Crystal & Symmetry & Functional & Surface energy [J m-2] \\
\hline
(310) Ni₄Cu₃LaO₁₂ surface & Im3̄ & r²SCAN & 1.4 \\